Within r2SCAN + T-matrix and Boltzmann transport, Ru_i in diamond cubic Si (Fd-3m) (neutral, 2 unpaired electrons, 1e20 defects/cm³) (remark: this method missed its lab check; leaves out scattering by the defect's spin or reorientation) is found to have a κL at 200 K of 95.3 W/(m·K), a κL at 400 K of 54.8 W/(m·K) and a κL at 600 K of 39.5 W/(m·K).
Within PBEsol (partly with r2SCAN force constants) + T-matrix and Boltzmann transport, Si_i in zinc-blende AlSb (charge +2, no free-carrier scattering, 1e20 defects/cm³) (remark: the same calculation in r2SCAN missed its lab check on dopants that give free carriers; the defect's scattering is probably a little low) is found to have a κL at 200 K of 33.7 W/(m·K), a κL at 400 K of 18.0 W/(m·K) and a κL at 600 K of 12.3 W/(m·K).
Within r2SCAN + T-matrix and Boltzmann transport, F_C in zinc-blende SiC (charge +2, 1 unpaired electron, no free-carrier scattering, 1e20 defects/cm³) (remark: this method missed its lab check on dopants that give free carriers; the defect's scattering is probably a little low; leaves out scattering by the defect's spin or reorientation; may not be converged in the phonon mesh; rough, as an atom is too loosely held to be harmonic) is found to have a κL at 200 K of 193 W/(m·K), a κL at 400 K of 140 W/(m·K) and a κL at 600 K of 107 W/(m·K).
Mo_In in wurtzite InN (P6_3mc) (charge +3, no free-carrier scattering, 1e20 defects/cm³, averaged over directions) was studied in r2SCAN + T-matrix and Boltzmann transport (remark: this method missed its lab check on dopants that give free carriers; the defect's scattering is probably a little low; the change in the bonds probably reaches beyond the atoms calculated), where its κL at 200 K equals 75.8 W/(m·K), its κL at 400 K equals 41.3 W/(m·K) and its κL at 600 K equals 29.2 W/(m·K).
Pb_Si in beta-Si3N4 (neutral, 1e20 defects/cm³, averaged over directions) was studied in PBEsol (partly with r2SCAN force constants) + T-matrix and Boltzmann transport (remark: the same calculation in r2SCAN missed its lab check; this method makes the pure crystal's conductivity far too high), where its κL at 200 K equals 53.5 W/(m·K), its κL at 400 K equals 39.3 W/(m·K) and its κL at 600 K equals 30.7 W/(m·K).
Cd_In in bixbyite In2O3 (C2-symmetric In site, charge -1, no free-carrier scattering, 1e20 defects/cm³) was studied in PBEsol (partly with r2SCAN force constants) + T-matrix and Boltzmann transport (remark: the same calculation in r2SCAN missed its lab check on dopants that give free carriers; the defect's scattering is probably a little low), where its κL at 200 K equals 20.8 W/(m·K), its κL at 400 K equals 8.95 W/(m·K) and its κL at 600 K equals 5.97 W/(m·K).
Mg_i in wurtzite AlN (neutral, 1e20 defects/cm³, averaged over directions) was studied in PBEsol (partly with r2SCAN force constants) + T-matrix and Boltzmann transport (remark: the same calculation in r2SCAN missed its lab check), where its κL at 200 K equals 150 W/(m·K), its κL at 400 K equals 82.1 W/(m·K) and its κL at 600 K equals 61.0 W/(m·K).